a collision-limit estimate on ωB97M-V//PBE0-D3(BJ) predicts that the gas-phase reaction TeCl(OtBu) → TeCl + OtBu (remark: not checked against measurements; spin-orbit coupling is treated only roughly) has a log10 k∞ (s⁻¹), upper bound, 200 °C of -6.0, a log10 k∞ (s⁻¹), upper bound, 300 °C of -1.7 and a log10 k∞ (s⁻¹), upper bound, 400 °C of 1.3.